Simulation summary

RPBE//r2SCAN+rVV10 gives the etch step *IrF + *F → IrF2(g) (the Ir is an adatom, and takes F from the terrace) on Ir(111) + 3.9 F nm⁻² (terrace) (1.02 nm² cell) (remark: not checked against measurements; a higher saddle may lie on the way; a structure isn't fully relaxed) an activation energy Ea of 0.64 eV. r2SCAN ΔSCF on r2SCAN+rVV10 geometries predicts that a surface Mo atom (bonded to 10 Mo, and to O of the adsorbate; 0.1 Å above the adsorbate-free surface's top heavy atom; one of 2 alike) beside intact adsorbed MeCHO on clean (110) surface of molybdenum (coverage 0.89 per nm²) has a Mo 3d5/2 binding energy (referenced to the Fermi level, calibrated to one measured line) of 227.86 eV, a Mo 3d5/2 relative binding energy (substrate line set to zero) of -0.04 eV, a Mo 3d5/2 core-level shift excluding final-state screening, relative to the same line of the substrate of 0.11 eV and a final-state contribution to the Mo 3d5/2 core-level shift relative to the substrate peak of -0.15 eV. HISS predicts that Ir_Ga in gallium(III) nitride (net spin 0 μB at charge +2 and 1 μB at charge +1) (remark: from an extrapolated curve; such barriers missed their lab check, and real ones can be far lower) has an Eb,n (classical, CC diagram, q = +2 before capture) of 1.09 eV. transition-state theory on ωB97M-V//PBE0-D3(BJ) predicts that the gas-phase reaction Co(EtCp)2 + H2O → Co(EtCp)(OH) + EtCpH (remark: not checked against measurements; a ground state's spin is unsure; the products need a change of spin; the barrier from the reactants' complex may be much higher) has a log10 of the pseudo-first-order rate coefficient (s⁻¹) at 200 °C under 100 Pa of the co-reactant of -10.2, a log10 of the pseudo-first-order rate coefficient (s⁻¹) at 300 °C under 100 Pa of the co-reactant of -8.0 and a log10 of the pseudo-first-order rate coefficient (s⁻¹) at 400 °C under 100 Pa of the co-reactant of -6.5. DFT-r2SCAN gives an In atom (bonded to 6 O; to 5 O without the defect; 2.64 Å from the defect) at interstitial H (charge -1; as a hydroxyl; nearest metals In at 2.6 Å, Zn at 2.7 Å, In at 2.7 Å, In at 2.7 Å and Zn at 2.8 Å) in amorphous oxide of In and Zn in the atomic ratio 2:1 (remark: such values missed their lab check, which had only other elements; a learned potential made the glass; it may ionize in a larger cell; metals trap two of the electrons, and in HSE06 such forms are almost never as stable as charge +1) a quadrupole coupling constant C_Q of ¹¹⁵In of 208 MHz and a ηQ of 0.80. r2SCAN+SOC + Boltzmann transport with a constant mean free path predicts that Sn₂Al₂Ba₃ [#71] (r2SCAN structure, axes a < b < c) (remark: the same calculation in r2SCAN missed its lab check; the mean Hall coefficient's sign depends on the scattering that is assumed; so anisotropic that a polycrystal's value can lie far from the mean) has an ordinary Hall coefficient R0 at 295 K in a weak field parallel to a (negative for electron-like carriers) of 11.6 ×10⁻¹⁰ m³/C, a low-field ordinary Hall constant at 295 K for a field applied along the b direction (positive if hole-like) of -35.3 ×10⁻¹⁰ m³/C, a 295 K low-field ordinary Hall coefficient (B along c, electrons negative, holes positive) of -3.33 ×10⁻¹⁰ m³/C and an orientationally averaged weak-field ordinary Hall coefficient at 295 K of -9.01 ×10⁻¹⁰ m³/C. DFT-r2SCAN gives N on O's site next to interstitial H in bixbyite In2O3 [Ia-3] (charge 0, C1 symmetry, atom: the defect's H, with 1 N as neighbours) a H···O distance to the nearest acceptor that the N–H bond points toward of 2.01 Å, a N···O distance to the nearest acceptor that the N–H bond points toward of 2.8 Å and a θ(N-H...O) to the closest acceptor in front of the N-H bond of 132 °. HSE06 on r2SCAN geometries predicts that an H atom (neighbours Ga at 1.55 Å (which has 3 O), Ga at 2.00 Å (4 O); nearest O at 2.24 and 2.72 Å) at an O vacancy holding one H (charge 0; as H on metal; the missing O was bonded to 3 Ga; nearest metals Ga at 1.9 Å, Ga at 1.9 Å, Ga at 2.5 Å, Ga at 3.3 Å and Ga at 3.3 Å) in amorphous oxide with a metal composition of In:Ga:Zn = 1:3:2 (remark: a learned potential made the glass; this form is never the stable one in HSE06) has a s contribution to the local spin moment in the PAW sphere of 0.001 electrons. DFT-r2SCAN gives a Ga atom (bonded to 4 O; 2.41 Å from the defect) at interstitial H (charge -1; as H on metal; nearest metals Ga at 1.6 Å, Ga at 2.4 Å, Zn at 2.4 Å, Zn at 2.9 Å and In at 3.2 Å) in amorphous oxide with a metal composition of In:Ga:Zn = 5:1:6 (remark: such values missed their lab check; a learned potential made the glass; usually not the lowest form at this charge) a NQCC C_Q for Ga-71 of -17.9 MHz and a ηQ of 0.89. r2SCAN-D4/SMD//B3LYP-D4 gives the aqueous cleavage of the In-O bond of In(OH)2(H2O)-OZn(OH)(H2O)2 (a cluster model of an oxide of In, Ga, Zn or Sn, such as IGZO or ITO) by HCl (3 further explicit waters, etchant at 1 mol/L, its parts already together, a path on which the metal first binds the new group) (remark: this method missed its lab check; includes the metal's uptake of water; the metal may hold too few waters; forms with a further bridge, which can be much lower, were left out) a ΔGPC relative to isolated reactants (T = 25 °C) of -56.3 kJ mol⁻¹. rev-vdW-DF2 gives MoCl₃/MoSi₂(110) (tetragonal phase, Mo/Si-terminated) a minimum bond length from adsorbed-species molybdenum to surface silicon of 2.40 Å, a nearest-neighbour distance from adsorbate Mo to surface Mo of 3.07 Å, a minimum bond length from adsorbed-species chlorine to surface molybdenum of 2.54 Å and a longest Mo-Cl bond length in the adsorbate of 2.59 Å. HSE06 ΔSCF on r2SCAN+rVV10 geometries predicts that a surface F atom (bonded to 2 Al; 0.2 Å above the adsorbate-free surface's top heavy atom) beside reacted BCl3 (split into BCl2 (on O) and Cl (on Al)) on amorphous Al₂O₃ with 7.2 F atoms/nm² (coverage 0.90 per nm²) (remark: its lab check passed, but had no case like this; one small patch, and a learned potential made the glass; the surface is metastable, as it has a lower form; other products may be lower) has a F 1s binding energy (referenced to the vacuum level of the adsorbate-free surface, calibrated to one measured line) of 692.97 eV. RPBE gives Σ3 (441)/(225)[11̄0] asymmetric tilt grain boundary in fcc Rh (remark: not checked against measurements) a W_sep (work of separation) of 3.64 J/m². RPBE predicts that Pd3In [Pm-3m] has a cell parameter a of 4.077 Å. B2GP-PLYP-D3(BJ)//ωB97X-D3(BJ) predicts that the gas-phase ion-pair formation e⁻ + ZnH(tBu) → ZnH⁻ + tBu⁺ + e⁻ (remark: not checked against measurements) has a thermochemical threshold at 0 K of 8.52 eV. DFT-r2SCAN gives the Fᵢ–Ge_Zr center in monoclinic zirconium oxide [#14] (charge -3, atom: Ge with 3 O at 1.94 to 2.03 Å, part of the defect) a Ge Bader charge q (ground state) of 1.41 e. DFT-HSE06 predicts that near-interface oxygen vacancy in a-HfO₂/a-InGa₃Zn₂O₈ (1.4 Å into the amorphous InGa3Zn2O8 from interface 1) (remark: one site in one model; shallow levels aren't counted; includes a wider rearrangement of the stack; a lower structure may be missing) has an equilibrium charge state over the entire bandgap of amorphous InGa₃Zn₂O₈ of 2 e. DFT-r2SCAN gives C_Al in alpha-aluminum trifluoride a carbon Bader net charge at a total defect charge of +1 of 2.64 e, a carbon Bader net charge at a total defect charge of 0 of 2.00 e, a carbon Bader net charge at a total defect charge of -1 of 1.18 e, a carbon Bader net charge at a total defect charge of -2 of 0.66 e and a carbon Bader net charge at a total defect charge of -3 of -0.08 e. RPBE//rev-vdW-DF2 gives MoO(OH)Cl/β-Mo₂N(001) (mixed Mo/N termination) (remark: the same calculation in rev-vdW-DF2 missed its lab check) a ΔEf [Mo(s), HCl(g), H₂O(g), H₂(g) reference] of -2.39 eV. r2SCAN+rVV10 predicts that the etch step HF(g) → F (on 1 Zn) + H (on 1 O) (HF splitting its H-F bond, starting over Zn and O) on adsorbate-free wurtzite-type ZnO(101̄0) (1.34 nm² cell) (remark: not checked against measurements) has a product energy relative to the separated reactants of -1.55 eV. ωB97M-V//ωB97X-D3(BJ) gives the neutral loss of MoO₂H from rearranged gaseous MoO₂H₂⁺ yielding H⁺ (remark: not checked against measurements) a dissociation energy at 0 K of 7.97 eV. PBEsol (partly with r2SCAN force constants) + T-matrix and Boltzmann transport gives Cᵢ in magnesia (neutral, 2 unpaired electrons) (remark: the same calculation in r2SCAN missed its lab check; leaves out scattering by the defect's spin or reorientation) a critical defect concentration for a 10% drop in κL at 300 K of 2.4e+19 per cm³ and a critical defect concentration for a 50% drop in κL at 300 K of 3.2e+20 per cm³. r2SCAN-D4//ωB97X-D3(BJ) gives the gas-phase ion-pair formation e⁻ + CH2(SiMe3)2 → (CH3)3SiCH2Si(CH2)(CH3)2⁺ (rearranged) + H⁻ + e⁻ (parent molecule: bis(trimethylsilyl)methane) (remark: not checked against measurements) a thermochemical threshold at 0 K of 9.33 eV. ωB97M-V//r2SCAN+rVV10 gives CH₃F on the Si(100)-(2×1):H surface, one H on every dimer atom (coverage 0.85 per nm², intact) (remark: not checked against measurements) an Ead (negative values indicate attraction to the surface) of -0.28 eV.